DFT results

4H-SiC (space group P6₃mc) in which Cd replaces 2.78% of the Si atoms (1.3×10²¹ cm⁻³), periodic array of neutral dopants, site beside 4 C (hexagonal), at the undoped r2SCAN lattice, site symmetry 3m, no spin-orbit coupling by TASK on r2SCAN geometries (remark: not checked against measurements; another form is close in energy, and other methods may prefer it) → host-core-aligned shift of the conduction band minimum (CBM) with doping 0.142 eV, Bloch character retained by the conduction band edge 94 %, Cd character of the CBM 1.5 %, conduction-band-edge spin splitting ΔE_c (minority − majority) 0.025 eV
bulk Si (Fd-3m) containing Zn_Si defects at a site fraction of 0.781% (3.9×10²⁰ cm⁻³), periodic array of neutral dopants, at the undoped r2SCAN lattice, no spin-orbit coupling by DFT (r2SCAN) (remark: not checked against measurements; its carriers are neither clearly free nor bound) → host-core-aligned shift of the conduction band minimum (CBM) with doping 0.042 eV, Bloch character retained by the conduction band edge 99 %, Zn character of the CBM 0.5 %